According to PBEsol on HSE06 geometries, the complex formed by an aluminum vacancy and zinc on the aluminum site in AlN (charge 0, spin 1, about Cs symmetry, nucleus: Al with 4 N at 1.85 to 1.90 Å, 4.66 Å from the atom with the most spin, mean of 2 alike) (remark: the ground state is unsure; may be spin-contaminated) has a ²⁷Al C<sub>Q</sub> of 3.47 MHz and an atomic spin population (Voronoi partitioning) of -0.003 electrons.
According to r2SCAN on HSE06 geometries, N on O's site next to a vacancy of Al in θ-Al2O3 [C2/m] (charge -3, spin 1/2, on the Al site with 4 O at a mean 1.77 Å and the O site with 3 Al at a mean 1.83 Å, about Cs symmetry, nucleus: Al with 4 O at 1.75 to 1.78 Å, 4.25 Å from the atom with the most spin) has a ²⁷Al C<sub>Q</sub> of 4.91 MHz and an atomic spin population (Voronoi partitioning) of 0.002 electrons.